Simulation summary

MoSeTe (Pnnm), sheet, 1 layer by r2SCAN+D3(BJ) → electron affinity 3.82 eV
CsAuSe2S (C2/c), (001) surface, 3.5 Å film by r²SCAN → electron affinity 2.71 eV
SnGeS3 (P21/c), atomically thin sheet, 2 monolayers by LDA → electron affinity 4.02 eV
KAu3Sn3 (Pmmn), (100) surface, 4.7 Å film by vdW-DF-C09 → electron affinity 3.24 eV
aragonite (calcium carbonate), (001) surface, 7.9-Å-thick slab by MS-PBEl → electron affinity 0.66 eV
CdNiF4, (010) film, about 10 Å thick ({110} on the underlying tetragonal axes), with Br for the outermost F by HSE06 (remark: doubtful) → electron affinity 4.63 eV
(100) EuZnSbF surface (P4/nmm), 8.5-Å-thick slab by HSE06 → electron affinity 2.43 eV
FeC6Sn2N6 (P-3), atomically thin sheet, layer count 1 by revTPSS → electron affinity 1.62 eV
(010) Cs2PdSb2 surface (Cmcm), 7.5-Å-thick slab by HLE17 → electron affinity 1.82 eV
(010) InAl4As3Sb2 surface (Cm), 4.2-Å-thick slab by PBEsol → electron affinity 3.76 eV
(100) BaAgSF surface (P4/nmm), 12.6-Å-thick slab by AM05 → electron affinity 2.24 eV
(001) lithium monoarsenide surface (P21/c), 9.4-Å-thick slab by WC → electron affinity 3.03 eV
Cs2PoI6 (Fm-3m), (111) surface, 6.8 Å film by BLYP+D3(BJ) → electron affinity 3.78 eV
cobalt thiophosphate (C2/m), atomically thin sheet, 2 monolayers by r2SCAN+rVV10 → electron affinity 4.79 eV
SrBi2O4 (R-3m), atomically thin sheet, layer count 1 by rev-vdW-DF2 → electron affinity 1.73 eV
Cs2TlSb (Imm2), (100) surface, 9.2 Å film by r²SCAN → electron affinity 0.96 eV